Calculated properties

Formula	Space group	Case	Method	Remark	Result
orthorhombic calcium silicon nitride	-	-	HSE06	-	formation enthalpy -1.29 eV/atom
thortveitite-type indium disilicate	-	-	r2SCAN	-	shear modulus G 69 GPa; elastic modulus (E) 182 GPa
Ta5Se2	I4/mmm	-	vdW-DF3-opt2	-	sliding energy barrier 8.33 meV/Å²; sliding energy barrier (higher value if there are two interlayer gaps) 8.33 meV/Å²
Hf5Ir3	P63/mcm, No. 193	-	r2SCAN	-	net magnetization 0.00 μB/atom
Li4CuAl3O8	R-3m, No. 166	-	r2SCAN	-	bulk modulus 150 GPa
WTe4Cl6	C2/c, No. 15	-	r²SCAN+rVV10	-	mass per unit volume 4.60 g/cm³; formation energy with respect to competing phases 5 meV atom⁻¹; energy of cohesion 3.10 eV/atom
Sm2MgS4	Fd-3m, No. 227	-	r2SCAN	-	formation enthalpy -2.14 eV/atom
Y2PdAs2	P63mc, No. 186	-	r2SCAN	another defect is cheaper	minimum swap energy ΔE_swap over pairs of unlike atoms 2.97 eV
HfZrC2	P4/nmm	-	r2SCAN	-	net magnetization 0.00 μB/atom
CaAl2O(BO3)2	R-3c, No. 167	-	r2SCAN	-	bulk modulus 110 GPa
Hf3Pd2PtGa3	P-6, No. 174	-	r²SCAN, with faces that a learned potential relaxed and DFT didn't	-	formation energy of a 5 nm nanoparticle from MLIP-relaxed slabs (no DFT relaxation) -0.580 eV/atom
LuCoIn4Sn	P4/mmm, No. 123	-	r²SCAN+rVV10	-	mass per unit volume 8.92 g/cm³; formation energy with respect to competing phases 34 meV atom⁻¹; energy of cohesion 3.60 eV/atom; DOS at EF 0.49 per eV per atom
BeCdSi2As4	I-4	Ti on Si's site	the study of a defect (r²SCAN, against HSE06's band edges)	-	defect formation energy at mid-gap under the most favorable growth conditions 0.95 eV
CuCd2GaTe4	I-42m, No. 121	-	r²SCAN+rVV10	-	net magnetization 0.00 μB/atom
chalcopyrite copper gallium diselenide	I-42d, No. 122	-	r²SCAN+rVV10	-	area fraction of {001} facets in the Wulff shape 0.0 %
HoTiGe	P4/nmm, No. 129	-	LDA	-	formation enthalpy -0.75 eV/atom
Li5Tl2	R-3m, No. 166	-	r²SCAN, with faces that a learned potential relaxed and DFT didn't	-	formation energy of a 5 nm nanoparticle from MLIP-relaxed slabs (no DFT relaxation) -0.164 eV/atom
ZnZr8N4	I4/m, No. 87	isolated Cu impurity	r2SCAN	-	solution energy of Cu 0.11 eV; Cu solution enthalpy at saturation 0.51 eV; misfit volume of Cu -2.7 Å^3; heat of solution at saturation minus that from the element 0.41 eV
Sc4SeS2	Cmcm, No. 63	-	r2SCAN	-	mass per unit volume 4.00 g/cm³; formation energy with respect to competing phases 74 meV atom⁻¹; energy of cohesion 5.19 eV/atom; DOS at EF 0.49 per eV per atom
ordered Sb2Te1.5Se1.5	Cm, No. 8	(100) facet	r²SCAN+D4	-	surface energy γ 0.13 J/m²
zinc germanate	Pnma, No. 62	-	HSE06	-	min[E_CB2(k) − E_CB1(k)] for k near the CBM (HSE06, up to 5 eV) 1.86 eV
Bi7AlSi8O28	C2, No. 5	-	r²SCANh	-	formation enthalpy -2.33 eV/atom
Cu2NiSiO5	C2/m, No. 12	double counting: following, kelvin: 600	r²SCAN+DMFT at 600 K	-	DMFT magnetic-ion character of the band-edge states (lesser of the two edge values, 0 if there is no gap or a broad band defines it) 45 %
ordered Hf0.5Zr2.5C2	C2/m, No. 12	compare: mixture	PBEsol	-	PBEsol band gap 0.00 eV